First-principles data

[r2SCAN+rVV10] Pnma HfSi(001) on Fm-3m Yb(111): W_sep = 2.41 J/m2, shortest interatomic distance across the interface = 2.98 Å
[r2SCAN meta-GGA] GaSb (001) contacted by NbRh: specific interface energy γ_i = 0.45 J/m2
[r2SCAN+rVV10] Fe(110) on CaCO3(10−14) (calcite structure): interface spacing = 2.21 Å
[r2SCAN+rVV10 with HSE06 band edges] CrSb (10-11)/BaS3 (100) interface (remark: this method failed a lab check: a barrier's change between two metals on one substrate): n-type barrier height = 0.97 eV, p-type barrier height = 1.48 eV
[r2SCAN+rVV10] ZrC (100)/Nb3Se4 (10-10) interface: W_sep = 1.77 J/m2, shortest interatomic distance across the interface = 2.10 Å, contact potential difference = 0.53 eV
[r2SCAN meta-GGA] 6H-SiC (000-1) contacted by ScZn: specific interface energy γ_i = 1.62 J/m2
[r2SCAN+rVV10] Ta(110) on KBr(110) (rock salt structure) (remark: this method failed a lab check: a work of adhesion's change between two substrates): W_sep = 0.56 J/m2, min(W_sep, 2γ_metal) = 0.56 J/m2, contact angle θ = 143 degrees
[r2SCAN meta-GGA] ZnO (000-1) contacted by TiNi3: specific interface energy γ_i = 1.43 J/m2
[r2SCAN meta-GGA] interface between ZrSi and HfO2 (remark: a learned potential made the glass; this method failed a lab check: effective work function on HfO₂): metal gate effective work function = 3.682 eV
[r2SCAN meta-GGA] AlGaAs2 (001) contacted by YPd3: specific interface energy γ_i = 0.22 J/m2
[r2SCAN+rVV10] CaF2 (111)/Fe (111) interface (remark: this method missed its lab check): clamped-ion relative permittivity of the film in the thickness direction = 2.21
[r2SCAN+rVV10 with HSE06 band edges] CuGaSe2 (110) covered by AlGaAs2 (112) [zincblende (110)], fit 2 (remark: not checked against measurements): valence band offset E_v(AlGaAs2) − E_v(CuGaSe2) = 0.13 eV, conduction band offset E_c(AlGaAs2) − E_c(CuGaSe2) = 0.52 eV
[r2SCAN+rVV10] Pm-3m LaZn(110) on R3c Ag3AsSe3(11-20) (remark: this method failed a lab check: work of separation): W_sep = 1.99 J/m2
[r2SCAN+rVV10] Na (110)/BaSi2O5 (100) interface (remark: this method failed a lab check: work of separation): W_sep = 0.39 J/m2
[r2SCAN+rVV10 with HSE06 band edges] Bi (0001) on top of corundum-structured Al2O3 (0001): n-type barrier height = 5.16 eV
[HSE06+SOC] Ga0.1875Al0.8125As/Ge0.90625Si0.09375 heterostructure (substrate: Ge(110)) (remark: this method failed a lab check: barrier for electrons): conduction band offset E_c(Ge0.90625Si0.09375) − E_c(Ga0.1875Al0.8125As) = -0.124 eV
[r2SCAN+rVV10] Fddd Sc2S3(001) on P-4m2 InGaAs2(100) [zincblende (110)]: W_sep = 0.47 J/m2, shortest interatomic distance across the interface = 2.75 Å, interface dipole Δ = -0.22 eV
[r2SCAN+rVV10 with HSE06 band edges] Pnnm PtO2(010) on I-42d CuBSe2(101): valence band offset E_v(PtO2) − E_v(CuBSe2) = -0.69 eV, conduction band offset E_c(PtO2) − E_c(CuBSe2) = -0.92 eV
[r2SCAN+rVV10 with dielectric-dependent hybrid r2SCAN band edges] AlAs (110) covered by CdGeAs2 (110) (remark: not checked against measurements): valence band offset E_v(CdGeAs2) − E_v(AlAs) = 0.70 eV, conduction band offset E_c(CdGeAs2) − E_c(AlAs) = -1.09 eV
[r2SCAN+rVV10] Bi2O3 (11-1)/MgBr2 (0001) interface: W_sep = 0.23 J/m2, shortest interatomic distance across the interface = 3.42 Å, interface dipole Δ = 0.13 eV
[r2SCAN with hybrid band edges] CaMgO2/GaN interface (remark: a learned potential made the glass): hole tunneling barrier = 1.536 eV
[dielectric-dependent hybrid r2SCAN] tungsten selenide WSe2 [#194]: calculated energy gap including spin-orbit interaction = 1.36 eV [expt.: WSe2 (2H): band gap 1.2 eV (indirect, bulk)]
[r2SCAN with HSE06 band edges] O-terminated diamond (001) contacted by BeAu (remark: this method failed its lab check): n-type barrier height = 3.13 eV, p-type barrier height = 2.17 eV
[dielectric-dependent PBE0] Nb0.9Ti0.1O2.45/SiGe interface (remark: a learned potential made the glass; this method failed its lab check): calculated gate dielectric bandgap = 5.404 eV